Task: estimate the r2SCAN+rVV10 result for As4 La5 S1 (Immm).
Answer: average QTAIM charge of La 1.66 e, average QTAIM charge of As -1.71 e and average QTAIM charge of S -1.45 e

Q: What does DFT-r2SCAN give for lanthanum silver oxysulfide (Pcca)?
A: The average QTAIM charge of Ag is 0.29 e, the average QTAIM charge of La is 2.07 e, the average QTAIM charge of O is -1.34 e and the average QTAIM charge of S is -1.03 e.

Task: estimate the DFT-r2SCAN result for Y3Rh7Pt2 (R-3m).
Answer: average QTAIM charge of Y 1.76 e, average QTAIM charge of Rh -0.57 e and average QTAIM charge of Pt -0.67 e

Q: What does DFT-r2SCAN give for In2 Ir2 Zn1 (C2/c)?
A: The average QTAIM charge of Ir is -1.00 e, the average QTAIM charge of Zn is 0.41 e and the average QTAIM charge of In is 0.79 e.

Task: estimate the DFT-r2SCAN result for Mn1 Pt2 Zn8 (Immm).
Answer: average QTAIM charge of Mn 0.53 e, average QTAIM charge of Pt -1.21 e and average QTAIM charge of Zn 0.24 e

Task: estimate the DFT-r2SCAN result for Ca1 In1 Ni5 (R-3m).
Answer: average QTAIM charge of Ca 1.33 e, average QTAIM charge of Ni -0.32 e and average QTAIM charge of In 0.26 e

Q: What does r2SCAN+rVV10 give for Ba4 S3 Te1 (Cmmm)?
A: The average QTAIM charge of Ba is 1.45 e, the average QTAIM charge of Te is -1.37 e and the average QTAIM charge of S is -1.47 e.

Q: What does DFT-r2SCAN give for Cu4 Fe1 Zn5 (P4/mmm)?
A: The average QTAIM charge of Fe is 0.13 e, the average QTAIM charge of Cu is -0.16 e and the average QTAIM charge of Zn is 0.10 e.

Q: What does r2SCAN+rVV10 give for Am1 Fr1 Se3 Zn1 (Cmcm)?
A: The average QTAIM charge of Fr is 0.81 e, the average QTAIM charge of Zn is 0.74 e, the average QTAIM charge of Am is 1.64 e and the average QTAIM charge of Se is -1.06 e.

Q: What does DFT-r2SCAN give for Ba2 Pt1 Sn2 (C2/m)?
A: The average QTAIM charge of Ba is 1.21 e, the average QTAIM charge of Pt is -1.40 e and the average QTAIM charge of Sn is -0.50 e.

Q: What does r2SCAN+rVV10 give for Cd1 Cl8 Sn1 Sr2 (P2/m)?
A: The average QTAIM charge of Sr is 1.63 e, the average QTAIM charge of Cd is 1.26 e, the average QTAIM charge of Sn is 1.38 e and the average QTAIM charge of Cl is -0.74 e.

Task: estimate the r2SCAN+U result for Ba1 F8 K2 U1 (I-4m2).
Answer: average QTAIM charge of K 0.90 e, average QTAIM charge of Ba 1.73 e, average QTAIM charge of U 2.90 e and average QTAIM charge of F -0.80 e

Task: estimate the r2SCAN+rVV10 result for Ag1 Cl6 Cs3 Rb2 (C2/m).
Answer: average QTAIM charge of Cs 0.84 e, average QTAIM charge of Rb 0.85 e, average QTAIM charge of Ag 0.63 e and average QTAIM charge of Cl -0.81 e

Task: estimate the r2SCAN+U result for Ca1 Fe4 O12 Sr3 (P4/mmm).
Answer: average QTAIM charge of Sr 1.63 e, average QTAIM charge of Ca 1.65 e, average QTAIM charge of Fe 1.97 e and average QTAIM charge of O -1.20 e

Task: estimate the DFT-r2SCAN result for Al3 Cu3 Sc2 Zr1 (Amm2).
Answer: average QTAIM charge of Sc 1.55 e, average QTAIM charge of Zr 1.40 e, average QTAIM charge of Cu -2.23 e and average QTAIM charge of Al 0.74 e

Q: What does r2SCAN+rVV10 give for Pr3TiSb5 (P63/mcm)?
A: The average QTAIM charge of Pr is 1.49 e, the average QTAIM charge of Ti is 1.24 e and the average QTAIM charge of Sb is -1.14 e.

Q: What does DFT-r2SCAN give for Co1 Cr3 V4 (Pmmm)?
A: The average QTAIM charge of V is 0.58 e, the average QTAIM charge of Cr is -0.40 e and the average QTAIM charge of Co is -1.15 e.

Task: estimate the DFT-r2SCAN result for Mg2 Pd1 Pt1 (Cmmm).
Answer: average QTAIM charge of Mg 1.60 e, average QTAIM charge of Pd -1.33 e and average QTAIM charge of Pt -1.88 e

Task: estimate the r2SCAN+rVV10 result for Fr1 Pa1 S3 (Pm-3m).
Answer: average QTAIM charge of Fr 0.82 e, average QTAIM charge of Pa 2.35 e and average QTAIM charge of S -1.06 e

Q: What does r2SCAN+rVV10 give for Ca1 Cl3 Cs2 F1 (Immm)?
A: The average QTAIM charge of Cs is 0.86 e, the average QTAIM charge of Ca is 1.62 e, the average QTAIM charge of Cl is -0.83 e and the average QTAIM charge of F is -0.86 e.

Task: estimate the DFT-r2SCAN result for Al1 Ga3 V12 (Pmmm).
Answer: average QTAIM charge of V 0.33 e, average QTAIM charge of Ga -1.20 e and average QTAIM charge of Al -0.39 e

Task: estimate the DFT-r2SCAN result for Cu3 F12 K2 Sr1 (R-3m).
Answer: average QTAIM charge of K 0.92 e, average QTAIM charge of Sr 1.74 e, average QTAIM charge of Cu 1.66 e and average QTAIM charge of F -0.71 e

Task: estimate the DFT-r2SCAN result for Ba1 F5 O1 V1 (Pbcm).
Answer: average QTAIM charge of Ba 1.78 e, average QTAIM charge of V 2.47 e, average QTAIM charge of O -0.69 e and average QTAIM charge of F -0.71 e

Task: estimate the r2SCAN+rVV10 result for Rb2SrInSb2 (Ibam).
Answer: average QTAIM charge of Rb 0.72 e, average QTAIM charge of Sr 1.30 e, average QTAIM charge of In 0.18 e and average QTAIM charge of Sb -1.47 e